{"compound": "hexagonal zirconium zinc indium carbide (Zr4ZnInC2)", "space_group": "#187", "method": "r²SCAN", "remark": "elastically unstable", "C11 [GPa]": 266, "C12 [GPa]": 67.9, "C13 [GPa]": 59.5, "C33 [GPa]": 201, "C44 [GPa]": -6.7}
{"compound": "La2ScS3", "space_group": "P-3m1", "method": "r²SCAN", "C11 [GPa]": 140, "C12 [GPa]": 45.3, "C13 [GPa]": 76.5, "C33 [GPa]": 127, "C44 [GPa]": 70.0, "C14 [GPa]": 28.1}
{"compound": "monoclinic lanthanum nickel germanide (La3NiGe3)", "space_group": "#12", "method": "r²SCAN", "C44 [GPa]": 54.1, "C55 [GPa]": 26.9, "C66 [GPa]": 34.3, "C15 [GPa]": -7.4, "C25 [GPa]": 8.1, "C35 [GPa]": 1.4}
{"compound": "Mg2IrCu", "space_group": "P4/mmm", "method": "r²SCAN", "remark": "elastically unstable", "C11 [GPa]": 218, "C12 [GPa]": 34.5, "C13 [GPa]": 90.3, "C33 [GPa]": 185, "C44 [GPa]": 88.5, "C66 [GPa]": -2.7}
{"compound": "trigonal lanthanum aluminum oxide (La9Al3O2)", "space_group": "#164", "method": "r²SCAN", "C11 [GPa]": 93.3, "C12 [GPa]": 28.8, "C13 [GPa]": 29.8, "C33 [GPa]": 84.1, "C44 [GPa]": 30.7, "C14 [GPa]": 1.7}
{"compound": "rhombohedral strontium palladium tin phosphide (Sr2Pd6SnP)", "space_group": "#166", "method": "r²SCAN", "C11 [GPa]": 128, "C12 [GPa]": 65.5, "C13 [GPa]": 80.1, "C33 [GPa]": 107, "C44 [GPa]": 24.3, "C14 [GPa]": -15.2}
{"compound": "monoclinic La6RhP2S3", "space_group": "#12", "method": "r2SCAN+rVV10", "C44 [GPa]": 61.5, "C55 [GPa]": 36.7, "C66 [GPa]": 33.7, "C15 [GPa]": 16.5, "C25 [GPa]": -7.0, "C35 [GPa]": -2.8}
{"compound": "monoclinic intermetallic Mg5Zr", "space_group": "#12", "method": "r²SCAN", "C11 [GPa]": 70.3, "C12 [GPa]": 38.9, "C13 [GPa]": 33.0, "C22 [GPa]": 88.1, "C23 [GPa]": 11.3, "C33 [GPa]": 101}
{"compound": "monoclinic SrSbAs", "space_group": "#11", "method": "r2SCAN+rVV10", "C44 [GPa]": 18.4, "C55 [GPa]": 28.7, "C66 [GPa]": 33.4, "C15 [GPa]": -5.9, "C25 [GPa]": -1.0, "C35 [GPa]": 0.8}
{"compound": "PdTe2Se2", "space_group": "C2/m", "method": "r2SCAN+rVV10", "C11 [GPa]": 109, "C12 [GPa]": 30.0, "C13 [GPa]": 23.4, "C22 [GPa]": 59.5, "C23 [GPa]": 23.8, "C33 [GPa]": 37.6}
{"compound": "tetragonal intermetallic ScMgPd6", "space_group": "#123", "method": "r²SCAN", "C11 [GPa]": 183, "C12 [GPa]": 134, "C13 [GPa]": 133, "C33 [GPa]": 181, "C44 [GPa]": 78.5, "C66 [GPa]": 79.4}
{"compound": "monoclinic Y4SbTeSe2", "space_group": "#10", "method": "r2SCAN+rVV10", "C11 [GPa]": 124, "C12 [GPa]": 39.1, "C13 [GPa]": 57.5, "C22 [GPa]": 127, "C23 [GPa]": 58.6, "C33 [GPa]": 114}